Simulation summary

InAl5N4As2 (No. 146), point defect B_Al (site 2 of 3), 1 out of 10
functional: HSE
computed widest gap near the Fermi level: 1.141 eV
computed gap between filled and empty levels: 1.141 eV

CuBSSe (No. 24), point defect Al_B, 1 out of 10
functional: GGA-PBEsol
substitution energy: -1.33 eV

TiNb2Ru3 (P-3m1), (10-10) surface, 11.4 Å film
functional: HSEsol
work function: 3.90 eV

Ta8NiB6 (Amm2), close pair
functional: r²SCAN
lattice constant a: 9.783 Å
lattice constant b: 8.613 Å
lattice constant c: 8.739 Å
shortest distance between the two Ni atoms: 2.705 Å